Simulation summary

HSE06 ΔSCF on r2SCAN+rVV10 geometries predicts that a C atom (in C4H12NSi; bonded to 2 H, N and C; one of 2 alike) of the adsorbed product of the step O-H* + SiH2(NEt2)2 → O-SiH2(NEt2)* + HNEt2 on hydroxylated (111)-oriented slab of bixbyite In₂O₃ with 3.4 bridged OH groups per nm² (coverage 0.56 × 10¹⁴ cm⁻²) (remark: its lab check passed, but had no case like this; the product may have lower forms) has an EB(C 1s) (adsorbate-free surface E_vac = 0, calibrated to one experimental line) of 290.03 eV. r2SCAN on HSE06 geometries predicts that the Si_Al-Si_Al complex in theta-aluminium oxide (charge -1, spin 1/2, on the Al site with 4 O at a mean 1.77 Å and the Al site with 6 O at a mean 1.93 Å, about Cs symmetry, nucleus: O with 1 Si at 1.70 Å and 2 Al at 1.82 to 1.88 Å, 1.7 Å from the atom with the most spin, mean of 2 alike) (remark: this charge is never the stable one; in a test radical the isotropic part was over 25% off the all-electron value) has a ¹⁷O hyperfine coupling (Axx + Ayy + Azz)/3 of -101 MHz and a uniaxial hyperfine constant b of the oxygen-17 nucleus (A∥ = a + 2b) of -12.1 MHz. r2SCAN + transition-state theory with a kT/h prefactor gives an O vacancy near the interface of monoclinic HfO₂(001) on amorphous SiO₂ (6.0 Å into the amorphous SiO2 from interface 1, total charge 0, reaction: Si-Si + HF → Si-F + H-Si) (remark: one path at one site in one model; not checked against measurements) a log10(kf/s⁻¹) with zero-point energy correction at 125 °C of -7.2, a log10(kf/s⁻¹) with zero-point energy correction at 400 °C of 1.2, a common logarithm of the zero-point-corrected back-reaction rate in s⁻¹ at 125 °C of -22.0 and a common logarithm of the zero-point-corrected back-reaction rate in s⁻¹ at 400 °C of -7.5. ωB97M-V/C-PCM//B3LYP-D4 predicts that the cleavage of the Hf–O bond by aqueous H₂PO₄⁻ in the Hf(OH)₃-OHf(OH)₃ cluster model of HfO₂ (explicit solvation by 3 further H2O, 1 mol dm⁻³ etchant, mechanism in which the metal first coordinates the new ligand) (remark: this method missed its lab check; the change with temperature is unreliable; the metal has fewer neighbors than in many solids, so may react far more easily than its film; the metal may hold too few waters; ωB97M-V's barriers on metals are below measured ones; forms with a further bridge, which can be much lower, were left out) has a log10(k_Eyring/s⁻¹) per bond at 80 °C with 1 mol/L etchant of 4.2 and a log10(k_Eyring/s⁻¹) per bond at 160 °C with 1 mol/L etchant of 6.0. PBE0-D3(BJ) gives the gas-phase reaction ZrCpF3 → ZrCpF2 + F (remark: not checked against measurements) a reaction entropy ΔSr (298 K, 1 bar) of 138 J/(mol K). r2SCAN predicts that antipolar orthorhombic (Pbca) Hf₀.₅Zr₀.₅O₂ where Si occupies 6.25% of the cation sites and uncompensated vacancies occupy 1.56% of the O sites (stress-free, Hf₁₅Zr₁₅Si₂O₆₃ SQS supercell, one configuration) (remark: not checked against measurements) has a total energy relative to the ferroelectric orthorhombic phase (Pca21) of 31.2 meV per formula unit. LC-ωPBE-D3(BJ)/SMD//B3LYP-D4 predicts that the cleavage of the Ge–O bond by aqueous HF₂⁻ in the Ge(OH)₃-OGe(OH)₃ cluster model of GeO₂ (etchant 1 mol dm⁻³, 1 additional explicit solvent water, associative mechanism) (remark: this method missed its lab check; the change with temperature is unreliable; with so few waters the barrier may be far off) has a log10(k_Eyring/s⁻¹) per bond at 80 °C with 1 mol/L etchant of 7.1. r2SCAN gives polar orthorhombic (Pca21) Hf0.5Zr0.5O2 with Mg on 6.25% of the cation sites and compensating vacancies on 3.12% of the O sites ((111) film at 0% biaxial strain, one quasi-random Hf15Zr15Mg2O62 cell, uniform polarization reversal through the tetragonal structure) (remark: the same calculation in r2SCAN+rVV10 missed its lab check; the tetragonal structure is distorted; real films switch at far lower fields) an ideal coercive field from the steepest point of the switching energy profile, forward of 10.4 MV/cm and an Ec,int from the path's maximum slope, backward direction of 9.2 MV/cm. PBEsol predicts that the band of the Mo-F stretch of F bonded to Mo and Rh (mixed with the skeletal bend at Rh bonded to F and 9 Rh; the lower in wavenumber of 2 such; one mode per cell) at the reacting site after the step MoF6 → MoF5* + F* on clean Rh(111) (lateral cell size 1.0 nm²) (remark: not checked against measurements; the product may have lower forms) has an absolute IR intensity A per cell (E-field perpendicular to the surface) of 0.1 km/mol. rev-vdW-DF2//r2SCAN+rVV10 predicts that the etch step (*Ge)GeHCl2 + HF(g) + H2O(g) → *GeH + GeHCl2F(g) + H2O(g) (HF breaking the last Ge-Ge back bond, with H2O as the proton's relay) on H/Ge(111) at a coverage of one H on every top-layer Ge atom (periodic slab with a lateral area of 1.25 nm²) (remark: not checked against measurements) has a coadsorption energy E_coads of both reactant molecules (negative = bound) of -0.83 eV, a reaction energy ΔEr (free reactants → free products) of 0.31 eV, a relative energy of the adsorbed product state (separated reactants = 0) of -0.15 eV and an E_des (both gaseous products together) of 0.46 eV. r2SCAN on r2SCAN+rVV10 geometries predicts that a Br atom (bonded to Hf of the surface; accepting an H bond from O) of reacted SiBr4 (split into Br3Si (on Hf and O) and Br (on Hf)) on hydroxylated monoclinic HfO2(-111), with 2.3 terminal OH and 2.3 bridging OH per nm² (coverage 0.76 per nm²) (remark: other products may be lower) has a ground-state Bader charge of Br of -0.69 e, a Q_Bader of Br (final state, incl. core-hole charge) of 0.07 e and a ΔN_Bader of the adsorbate (core-hole state minus ground state, overestimates charge transfer) of 0.20. rev-vdW-DF2 predicts that the reaction chd* → cyclo[CH2CHCHCHCHCH]* + H* on Mo/Si-terminated tetragonal MoSi2(110) (chd: 1,3-cyclohexadiene) (remark: this method missed its lab check; the barrier may be too low, as DFT didn't follow the whole path) has a forward barrier Ea,fwd, referenced to the adsorbed reactant of 1.02 eV and an ETS relative to the gas-phase reactant of -0.93 eV. r2SCAN+rVV10 gives ZrCl4 adsorbed on bare WC(0001), ending in W (coverage 1.14 per nm², intact) (remark: partly dissociated, with a bond stretched by over 18%; at best metastable, as a reacted form is lower in r2SCAN+rVV10) an adsorption-induced deformation energy of the surface of 0.21 eV, an adsorbate deformation energy of 2.44 eV, an interaction term of the adsorption energy, with adsorbate and surface in their deformed geometries of -5.39 eV, a change in nonlocal dispersion energy on adsorption of -0.78 eV, a change in vibrational zero-point energy (ZPE) due to adsorption of 0.02 eV and a maximum harmonic frequency of the adsorbate of 376 cm⁻¹. HSE06 gives the Si_Ga-V_Ga complex in zinc-blende gallium monophosphide (ground-state configuration in each charge state) (remark: the spin is unsure; not checked against measurements) a (0/1-) defect level above the top of the valence band of 0.59 eV, a pressure derivative of the (0/-1) level position above the valence-band maximum of -16 meV/GPa and a pressure derivative of the (0/-1) level depth below the conduction-band minimum of -4 meV/GPa. r2SCAN+rVV10 on r2SCAN geometries gives an extra Sb atom in organosilicate glass (SiCOH) with one methyl group to three Si (charge state +2, EF at midgap, averaged over the lowest-energy site of each cell) (remark: not checked against measurements; the glass is a bond-switching model) an E_sol (ref. bulk Sb) of 5.18 eV and an E_sol vs. isolated Sb atom of 2.39 eV. harmonic transition-state theory on RPBE//rev-vdW-DF2 predicts that BH₃* → BH₂* + H* on Mo(110) precovered with 4.5 N(CH₃)₂/nm² (simulation cell of 1.12 nm² in the surface plane) (remark: the layer rearranges into a higher form than its reference, and a lower one may exist) has a decadic logarithm of the forward rate coefficient in s⁻¹ at 200 °C of 12.7, a decadic logarithm of the forward rate coefficient in s⁻¹ at 300 °C of 12.8, a decadic logarithm of the forward rate coefficient in s⁻¹ at 400 °C of 12.9 and a log10 of the reverse reaction rate per site in s⁻¹ at unit coverages and 300 °C of 10.1.